Computed values

When trigonal Zn2SSe (P3m1) (+4.5% [11-20] uniaxial strain) is calculated with AM05, the energy relative to the unstrained cell is 10.24 meV/atom and the uniaxial stress, positive in tension is 3.494 GPa.

When Fe2CoNi2 (I4mm) (-1.2% uniaxial strain along [001]) is calculated with MEAM (force field), the energy relative to the unstrained cell is 0.682 meV/atom and the uniaxial stress, positive in tension is -1.598 GPa.

We ran DFT-r2SCAN on monoclinic Hg4SnGeSe8 (C2) (+1.2% [010] uniaxial strain) and found that its energy relative to the unstrained cell is 0.337 meV/atom and its uniaxial stress, positive in tension is 0.321 GPa.

We ran MACE-MPA-0 (machine-learned potential) on Al2PAs (R3m) (+1.5% biaxial strain in the (0001) plane, other dimensions held) and found that its energy relative to the unstrained cell is 6.488 meV/atom and its mean in-plane stress, positive in tension is 3.063 GPa.

When rock-salt PbTe (Fm-3m) (-1% biaxial strain in the (001) plane) is calculated with DFT-PBEsol, the energy relative to the unstrained cell is 2.852 meV/atom and the mean in-plane stress, positive in tension is -1.392 GPa.

When a two-dimensional crystal of HfZrSn2Se8 (uniaxial strain of +2.4% in the sheet plane, transverse to the shortest primitive vector) is calculated with DFT-PBEsol (remark: doubtful: the k-mesh, or the interpolation on it, may be too coarse), the energy relative to the unstrained cell is 3.170 meV/atom and the uniaxial stress, positive in tension is 0.684 N/m.

When trigonal Bi2Sb4Te9 (P-3m1) (biaxial ε_∥ = -1.5%, (0001) plane) is calculated with r2SCAN+D3(BJ), the energy relative to the unstrained cell is 3.561 meV/atom and the mean in-plane stress, positive in tension is -1.147 GPa.

When tetragonal MgZnO2 (I-42d) (biaxial ε_∥ = -0.5%, (100) plane) is calculated with MACE-MPA-0 (machine-learned potential), the energy relative to the unstrained cell is 0.210 meV/atom and the mean in-plane stress, positive in tension is -0.556 GPa.

When rhombohedral Zr3O (R32) (strained +1.5% in shear between [0001] and [1-100]) is calculated with PET-MAD-S 1.6 (machine-learned potential), the energy relative to the unstrained cell is 0.960 meV/atom and the shear stress is 1.096 GPa.

We ran DFT-PBEsol on ZnP2O6 (Cc) (+2% biaxial strain in the (001) plane) and found that its energy relative to the unstrained cell is 2.467 meV/atom and its mean in-plane stress, positive in tension is 1.787 GPa.

When tetragonal CdHgSe2 (P-4m2) (biaxial ε_∥ = +0.5%, (001) plane) is calculated with SevenNet-l3i5+D3(BJ) (machine-learned potential), the energy relative to the unstrained cell is 0.142 meV/atom and the mean in-plane stress, positive in tension is 0.156 GPa.

When orthorhombic InB2N3 (Cmc21) (biaxial ε_∥ = +1.5%, (100) plane) is calculated with PET-OMAD-S (machine-learned potential), the energy relative to the unstrained cell is 7.774 meV/atom and the mean in-plane stress, positive in tension is 9.598 GPa.

When orthorhombic FeCo2Ni4Au (Pmm2) (biaxial ε_∥ = +2%, (100) plane) is calculated with MACE-MPA-0 (machine-learned potential), the energy relative to the unstrained cell is 6.298 meV/atom and the mean in-plane stress, positive in tension is 3.894 GPa.

When trigonal Hg6S2Se3Te (P3m1) (biaxial ε_∥ = +2%, (0001) plane) is calculated with PET-OMAD-S+D3(BJ) (machine-learned potential), the energy relative to the unstrained cell is 5.542 meV/atom and the mean in-plane stress, positive in tension is 1.585 GPa.

When tetragonal NaLaHfSnO6 (I-4) (+0.8% [110] uniaxial strain) is calculated with PET-OMAD-S (machine-learned potential), the energy relative to the unstrained cell is 0.599 meV/atom and the uniaxial stress, positive in tension is 1.670 GPa.

We ran SevenNet-l3i5 (machine-learned potential) on monoclinic H2CdGeO4 (Pm) (biaxial ε_∥ = -2%, (001) plane) and found that its energy relative to the unstrained cell is 5.010 meV/atom and its mean in-plane stress, positive in tension is -4.357 GPa.

When CsRbO (F-43m) (-1.5% biaxial strain in the (001) plane) is calculated with DFT-PBEsol, the energy relative to the unstrained cell is 3.080 meV/atom and the mean in-plane stress, positive in tension is -1.142 GPa.

When rhombohedral Si6C (R3m) (-0.75% [11-20] uniaxial strain) is calculated with Tersoff (force field), the energy relative to the unstrained cell is 0.530 meV/atom and the uniaxial stress, positive in tension is -1.342 GPa.

We ran MACE-MPA-0 (machine-learned potential) on orthorhombic Fe3Ni3O8 (Imm2) (+0.8% [001] uniaxial strain) and found that its energy relative to the unstrained cell is 0.285 meV/atom and its uniaxial stress, positive in tension is 1.070 GPa.

When tetragonal Al4NbRu5 (P4/m) (strained +4.5% in shear between [110] and [001]) is calculated with CHGNet 0.3.0 (machine-learned potential), the energy relative to the unstrained cell is 4.016 meV/atom and the shear stress is 2.090 GPa.

When orthorhombic sodium nitrite (NaNO2) (Imm2) (uniaxially strained by +2% along [010], zero transverse strain) is calculated with PBE+D3, the energy relative to the unstrained cell is 0.809 meV/atom and the uniaxial stress, positive in tension is 1.278 GPa.

When tetragonal Pt3Sb (I4/mmm) (strained +2.25% in shear between [100] and [001]) is calculated with PET-OMAD-S (machine-learned potential), the energy relative to the unstrained cell is 1.058 meV/atom and the shear stress is 0.916 GPa.

We ran SevenNet-0 (machine-learned potential) on dwornikite (H2NiSO5) (+1% [001] uniaxial strain) and found that its energy relative to the unstrained cell is 0.230 meV/atom and its uniaxial stress, positive in tension is 0.745 GPa.

We ran GFN1-xTB (tight binding) on monoclinic Sn3PbGe4Si4 (Cm) (-1% [010] uniaxial strain) and found that its energy relative to the unstrained cell is 0.571 meV/atom and its uniaxial stress, positive in tension is -0.709 GPa.

We ran DFT-PBE on monoclinic Li2AgAl3O6 (C2/m) (biaxial ε_∥ = -0.8%, (001) plane) and found that its energy relative to the unstrained cell is 0.946 meV/atom and its mean in-plane stress, positive in tension is -1.798 GPa.

We ran PET-OMat-S (machine-learned potential) on monoclinic tungsten trioxide (P21/c) (biaxial ε_∥ = -1.6%, (001) plane) (remark: doubtful) and found that its energy relative to the unstrained cell is 3.157 meV/atom and its mean in-plane stress, positive in tension is -1.913 GPa.

We ran DFT-r2SCAN on R8 Si (R-3) (+0.5% uniaxial strain along [0001]) and found that its energy relative to the unstrained cell is 0.186 meV/atom and its uniaxial stress, positive in tension is 0.673 GPa.

We ran SevenNet-l3i5 (machine-learned potential) on IrNi5Cu2Al8 (Cmmm) (+2% biaxial strain in the (001) plane) and found that its energy relative to the unstrained cell is 6.707 meV/atom and its mean in-plane stress, positive in tension is 4.103 GPa.

We ran EAM (force field) on hcp magnesium (P63/mmc) (+0.75% [11-20] uniaxial strain) and found that its energy relative to the unstrained cell is 0.228 meV/atom and its uniaxial stress, positive in tension is 0.426 GPa.

When Tb2BiO2 (I4/mmm) (+1.5% biaxial strain in the (100) plane) is calculated with DFT-PBE (remark: doubtful), the energy relative to the unstrained cell is 2.354 meV/atom.

When ZnCo2S4 (Fd-3m) (+3% uniaxial strain along [001], other dimensions held) is calculated with PET-MAD-S 1.6+D3(BJ) (machine-learned potential), the energy relative to the unstrained cell is 7.445 meV/atom and the uniaxial stress, positive in tension is 5.098 GPa.

When monoclinic In4Ga2P3As3 (Cm) (+1% [001] uniaxial strain) is calculated with PET-OMat-S (machine-learned potential), the energy relative to the unstrained cell is 0.497 meV/atom and the uniaxial stress, positive in tension is 0.599 GPa.